F-43m phase of GaSb with Se-for-Sb substitution at 6.25% of the Sb positions (doping level 1.1×10²¹ cm⁻³), periodic array of neutral dopants, at the undoped r2SCAN+rVV10 lattice, no spin-orbit coupling by TASK on r²SCAN geometries (remark: the same calculation in HSE06 missed its lab check) => rigid-band blue shift of the absorption edge of the undoped host at the same electron density 0.775 eV, m*_opt (undoped host, rigid bands, same electron concentration) 0.204 m_e, unscreened plasma energy of the undoped host in the rigid-band approximation at the same electron concentration 2.73 eV
F-covered Si(100) at 13.5 F atoms/nm², starting from the clean p(2×2) buckled-dimer surface, reaction F(g) → F(surface), 1.18 nm² cell by HSE06//r²SCAN+rVV10 (remark: r2SCAN+rVV10 missed its lab check on metals; a rebuilt layer, which a real surface needn't reach) => coverage-averaged reaction energy, 0 → this coverage -5.19 eV
hydroxylated m-HfO2(-111) slab carrying 2.3 terminal OH and 2.3 bridging OH groups per square nanometre, reaction O-InMe2* + H2O → O-InMe(OH)* + CH4 (co-reactant's ligand exchange; following O-H* + InMe3 → O-InMe2* + CH4; the grafted In is bonded to one O and one OH of the surface), 1.31 nm² cell by HSE06-D3(BJ)//r²SCAN+rVV10 (remark: r2SCAN+rVV10 missed its lab check on barriers; a higher saddle may lie on the way; a lower path may exist; the barrier may be largely the molecule's release from another site) => E_act (adsorbed reactants → TS) 1.26 eV, TS energy relative to isolated reactants -0.05 eV, reverse barrier from the adsorbed products 1.74 eV
gaseous nitrosyl fluoride (FNO), F atom (bonded to N), isolated molecule by all-electron r²SCAN ΔSCF on r²SCAN+rVV10 geometries => F 1s BE shift (reference: F attached to H in HF vapor) -2.47 eV
4H-SiC, Ru in an interstitial position, 4H polytype, charge -1, spin 1/2, about C1 symmetry, nucleus: C with 4 Si at 1.80 to 2.02 Å and 1 Ru at 2.17 Å, 2.17 Å from the atom with the most spin by r²SCAN on HSE06 geometries => spin-up minus spin-down electron count in the atom's Voronoi cell 0.043 electrons
reaction Al(N(CH3)2)(iPr-amd)* → Al(N(CH3)2)* + iPr-amd* on Al/Cu-terminated θ-CuAl2(101), iPr-amd: N,N'-diisopropylacetamidinate by rev-vdW-DF2 (remark: the saddle has no imaginary mode on a rigid slab; the surface itself rearranges; the barrier may be too low, as DFT didn't follow the whole path; DFT didn't follow the whole path) => aluminum-nitrogen distance in the activated complex (bond being broken) 2.88 angstrom, net charge on the adsorbate at the saddle point (Bader partitioning) -0.77 e, ZPE correction to E_a,fwd -0.05 eV
Si2N2O (Cmc21), Al–H complex (Al_Si–H_i), in its lowest form at each charge by DFT-HSE06 (remark: the pair may not be bound; it may have changed its form; not checked against measurements) => defect level E(0/-2) − E_v, (001) biaxial strain of +2% 4.664 eV
alpha-quartz SiO2, B–K complex (B_Si–K_i), in its lowest form at each charge by HSEsol (remark: not checked against measurements) => E(+1/0) - E_VBM 1.24 eV
Ni2Si (Pnma), interstitial Cl, under 1 bar each of HCl and H2, if no compound forms by RPBE on rescaled r²SCAN geometries (remark: not checked against measurements; the small cell strains the interstitial, raising its energy) => log₁₀ solubility of Cl (Cl/host atomic ratio) at 100 °C -96.3, log₁₀ solubility of Cl (Cl/host atomic ratio) at 400 °C -55.9, log₁₀ solubility of Cl (Cl/host atomic ratio) at 800 °C -37.0
zinc-blende InP, vanadium replacing In, in its lowest form at each charge by DFT-r2SCAN => one third of the trace of the isotropic elastic dipole tensor, Tr(P)/3, in the 0 charge state (positive if the defect expands the lattice) -4.6 eV
Co substituting for Si at the (113) twin boundary in C54 TiSi2, one solute atom per 0.72 nm², with a the shortest axis and c the longest by RPBE (remark: not checked against measurements) => minimum segregation energy over all sites, relative to a substitutional site in bulk TiSi2 (negative if bound) -2.41 eV
cubic Y2O3, Si–vacancy complex (Si_Y–V_O), charge 0, spin 1/2, on the Y site with 6 O at a mean 2.28 Å, about C1 symmetry, nucleus: Y with 5 O at 2.17 to 2.33 Å, 3.95 Å from the atom with the most spin by DFT-HSE06 (remark: this charge is never the stable one; the isotropic part lacks core polarization) => ⁸⁹Y principal hyperfine coupling constant (smallest in magnitude) -17.5 MHz, intermediate-magnitude principal value of the ⁸⁹Y hyperfine tensor -17.7 MHz, yttrium-89 principal hyperfine coupling of greatest magnitude -24.1 MHz